Calculated properties

formula, system, functional, remark, shift of the electron barrier (positive if the effective work function rises) [eV]
W on Zr's site in a stack of orthorhombic Hf0.5Zr0.5O2 between W(001) electrodes with 6.0 more O per nm², "2.6 Å from the outermost electrode plane at interface 1, site bonded to 7 O, 7.5×10¹³ cm⁻²", LAK, one site in one model; only its sign was checked against measurements, -0.03
an N vacancy in a stack of orthorhombic Hf0.5Zr0.5O2 between TiN(111) electrodes with 5.6 more O per nm², "3.5 Å inside the electrode from interface 1, at a site bonded to 6 Ti, 6.3×10¹³ per cm²", DFT-PBEsol, one site in one model; the oxide holds a little charge at the Fermi level; only its sign was checked against measurements, -0.01